Computed values

Calculations on a vacuum-separated HfO2 (-101) slab containing 8 cation layers and constructed from the monoclinic structure (space group P21/c) (3 substitutional (NH)_O per 35 Å² of each surface) with one-shot HSE06 on r²SCAN+rVV10 orbitals and geometries (remark: not checked against measurements; sensitive to the arrangement of H; the k-mesh can miss a band edge) yield an electron affinity from the bulk CBM, averaged over both surfaces of 0.41 eV. Calculations on a vacuum-separated Hf0.5Zr0.5O2 (011) slab containing 4 cation layers and constructed from the monoclinic structure (space group P21/c) (bare, with alternating planes of hafnium and zirconium) with one-shot HSE06 on r²SCAN+rVV10 orbitals and geometries (remark: not checked against measurements; the k-mesh can miss a band edge) yield an electron affinity from the bulk CBM, averaged over both surfaces of 1.63 eV. With r²SCAN+rVV10, we obtain for a freestanding (100)-oriented ZrO2 thin film 8 cation layers thick, cut from the ferroelectric orthorhombic Pca2_1 phase (c as the polar axis, unpassivated) (remark: not checked against measurements; the k-mesh can miss a band edge) an electron affinity from the bulk CBM, averaged over both surfaces of 3.41 eV.